First-principles data

Compound, System, Method, W–O_LG distance (LG: leaving group) [Å], Modulus of the imaginary frequency ω_i [cm-1], "r(W–F, forming) [Å]", Forming bond–leaving group bond angle [°]
WO2(OH)-OWO2OH cluster model of WO3 at the second transition state of tungsten–oxygen bond scission by HF2⁻ in aqueous medium, "1 further explicit water, etchant at 1 mol/L, a path on which the metal first binds the new group; at this point: W-F forms and H transfer", B3LYP-D4/C-PCM, 2.229, 329, 2.369, 81